Cs4Na2Li2TeSe3 (Fmm2), at 6 GPa | HSE06 | d_max from Se to its first coordination shell: 2.712 Å | relative change in volume ΔV/V0: -18.50 %
GaBAs2 (P-4m2) | AM05 | atomic volume: 17.9 Å³ per atom